Computed values

Calculations on YLu2Cd3 [P-3m1] with PBEsol yield a density of states within about 0.4 eV of the Fermi level of 0.826 states/eV per atom and an energy of mixing from YCd and LuCd in the Pm-3m structure of -0.748 meV/atom.

Calculations on ZrTiNi4Si4 [Cmmm] with MS-B86bl yield a density of states within about 0.4 eV of the Fermi level of 0.643 states/eV per atom and an energy of mixing from ZrNi2Si2 and TiNi2Si2 in the I4/mmm structure of 9.171 meV/atom.

With PBEsol, we obtain for Ta2NbCN2 [Ama2] (on the lattice of Ta2VCN2) a density of states within about 0.4 eV of the Fermi level of 0.246 states/eV per atom.

With PBEsol, we obtain for NbRhPtZn [F222] (remark: doubtful: it relaxed to a cell whose proportions differ from the given one's by over 8%) a density of states within about 0.4 eV of the Fermi level of 0.471 states/eV per atom.

With LDA, we obtain for LaZnP [Cmcm] a density of states within about 0.4 eV of the Fermi level of 0.418 states/eV per atom.

Calculations on Cu2InAuSn2 [P-4m2] with mBEEF yield a density of states within about 0.4 eV of the Fermi level of 0.310 states/eV per atom and an energy of mixing from CuInSn and CuAuSn in the P42/mmc structure of -4.135 meV/atom.

With MS-PBEl, we obtain for Y2PtAl [Amm2] a density of states within about 0.4 eV of the Fermi level of 0.879 states/eV per atom.

Calculations on MgMo2O4 [Fd-3m] (at 6 GPa) with r2SCAN yield a density of states within about 0.4 eV of the Fermi level of 0.450 states/eV per atom.

With r2SCAN+SOC, we obtain for VCu2Pd [I4/mmm] a density of states within about 0.4 eV of the Fermi level of 0.666 states/eV per atom and an energy of mixing from VCu3 and VPd3 in the P4/mmm structure of -51.28 meV/atom.

Calculations on La4Y2SnSiC2 [I4/mmm] with WC yield a density of states within about 0.4 eV of the Fermi level of 0.549 states/eV per atom.

With LDA, we obtain for FeIr3 [P4/mmm] a density of states within about 0.4 eV of the Fermi level of 1.125 states/eV per atom and a largest spin moment on one atom of 1.204 μB.

With r2SCAN, we obtain for NbPdGa [Fmm2] a density of states within about 0.4 eV of the Fermi level of 0.390 states/eV per atom.

Calculations on Ba3GaO5 [I4/mcm] with rev-vdW-DF2 yield a density of states within about 0.4 eV of the Fermi level of 1.069 states/eV per atom.

Calculations on Hf3Ta3Sn2 [R32] with r2SCAN+D3(BJ)+SOC yield a density of states within about 0.4 eV of the Fermi level of 1.046 states/eV per atom and an energy of mixing from Hf3Sn and Ta3Sn in the Pm-3n structure of 55.23 meV/atom.

Calculations on CaMgAu2Ga [F222] with PBEsol yield a density of states within about 0.4 eV of the Fermi level of 0.444 states/eV per atom and a highest zone-centre vibration of the computed cell of 274.5 cm⁻¹.

With WC, we obtain for ScV3B8 [P6/mmm] a density of states within about 0.4 eV of the Fermi level of 0.307 states/eV per atom.

Calculations on CoGe2 [Cmce] (+5.4% shear strain between [001] and [100]) with PBEsol yield a density of states within about 0.4 eV of the Fermi level of 0.456 states/eV per atom, an energy relative to the unstrained cell of 9.092 meV/atom and a shear stress of 3.840 GPa.

With r2SCAN, we obtain for Y6Cr2InN3 [C2/m] (remark: not the ground state) a density of states within about 0.4 eV of the Fermi level of 0.530 states/eV per atom, a spin polarisation near the Fermi level of 12.99 %, a largest spin moment on one atom of 4.311 μB and an energy of mixing from Y2InN and Y2CrN in the R-3m structure of -11.82 meV/atom.

Calculations on Ti3CrN4 [Pm-3m] with PBEsol yield a density of states within about 0.4 eV of the Fermi level of 0.408 states/eV per atom, a spin polarisation near the Fermi level of 0.04 %, a shear modulus (Hill average) of 184.1 GPa, a Young's modulus (Hill average) of 456.6 GPa, a highest zone-centre vibration of the computed cell of 576.7 cm⁻¹ and a largest spin moment on one atom of 1.914 μB.

Calculations on NiTaO4 [I-4m2] with N12 yield a density of states within about 0.4 eV of the Fermi level of 0.290 states/eV per atom.

With HSE06, we obtain for Ni2PdCu3P6 [R-3] a density of states within about 0.4 eV of the Fermi level of 0.237 states/eV per atom, a highest zone-centre vibration of the computed cell of 363.6 cm⁻¹ and an energy of mixing from NiCuP2 and PdCuP2 in the P-3m1 structure of 4.558 meV/atom.

Calculations on Ti2Mo2S5Te3 [P3m1] (+2.25% uniaxial strain along [1-100], other dimensions held) with r2SCAN+D3(BJ)-ATM yield a density of states within about 0.4 eV of the Fermi level of 0.374 states/eV per atom, an energy relative to the unstrained cell of 3.799 meV/atom and a uniaxial stress, positive in tension of 2.757 GPa.

With PBEsol, we obtain for La5P4As [Immm] a density of states within about 0.4 eV of the Fermi level of 0.217 states/eV per atom, a shear modulus (Hill average) of 45.26 GPa, a Young's modulus (Hill average) of 113.3 GPa, a Poisson's ratio (Hill average) of 0.252, a longitudinal speed of sound in a polycrystal of 4.993 km/s and a transverse speed of sound in a polycrystal of 2.873 km/s.

Calculations on Cu9Sn2Rh [Immm] with PBEsol yield a density of states within about 0.4 eV of the Fermi level of 0.435 states/eV per atom, a shear modulus (Hill average) of 39.58 GPa, a Young's modulus (Hill average) of 108.8 GPa, a highest zone-centre vibration of the computed cell of 228.6 cm⁻¹, an energy of mixing from Cu3Sn and Cu3Rh in the I4/mmm structure of -14.09 meV/atom and a Poisson's ratio (Hill average) of 0.375.